DFT results

Q: What does r2SCAN+D3(BJ)-ATM give for the (11-20) surface of KLiS (P63/mmc) (8.3 Å film)?
A: The ionization energy is 4.34 eV.

Task: estimate the sX-LDA result for the (010) face of Pb$_2$HgO$_2$Cl$_2$ (C2/m) (3.9 Å slab).
Answer: ionization energy 6.78 eV

Task: estimate the hybrid DFT (HSE06) result for the (010) face of In$_4$NP$_2$As (Cm) (6.0 Å slab).
Answer: ionization energy 5.50 eV

Task: estimate the HSE12s result for the (100) face of Sr$_2$MnO$_3$F (P4/nmm) (9.5 Å slab) (remark: not the ground state).
Answer: ionization energy 3.98 eV

Task: estimate the TASK result for the (001) surface of Li9BiSb2 (Immm) (6.9 Å film).
Answer: ionization energy 3.98 eV

Task: estimate the HISS result for a two-dimensional crystal of ordered ReS0.5Se0.5Te (P-1, no. 2) (2-layer).
Answer: ionization energy 5.61 eV

Task: estimate the DFT-PBEsol result for the (010) face of NbVO$_5$ (P2$_1$/m) (3.7 Å slab).
Answer: ionization energy 6.99 eV

Task: estimate the TASK result for a neutral Sn-site vacancy ($\mathrm{V_{Sn}}$) (6-fold site) in a sheet of Sn$_2$S$_3$ (tin sesquisulfide) (30 atoms per supercell) (remark: doubtful).
Answer: ionization energy 6.12 eV

Q: What does r2SCAN+SOC give for the (110) surface of InAlBP3 (Pmn21) (10.5 Å film)?
A: The ionization energy is 5.06 eV.

Task: estimate the r2SCAN+rVV10 result for a sheet of RhPCl$_2$ (P3m1) (layer count 3) (remark: doubtful).
Answer: ionization energy 7.41 eV

Q: What does DFT (LDA) give for the (110) face of YSO (Cmce) (7.7 Å slab)?
A: The ionization energy is 4.56 eV.

Q: What does WC give for a (100) film of Ba$_2$OHI (ca. 12 Å thick, in the ordered crystal's own setting, outermost Ba sites occupied by Pb)?
A: The ionization energy is 4.48 eV.